Computed values

Formula & Symmetry & Case & Functional & Mean distance to the nearest neighbour [Å] & Shortest distance from Mo to its first shell of neighbours [Å] & Longest distance from Mo to its first shell of neighbours [Å] \\
\hline
ordered W$_{0.25}$Mo$_{0.75}$N & No. 10 & +2.4% equibiaxial strain in (010), other strain components zero & r2SCAN & 2.202 & 2.208 & 2.239 \\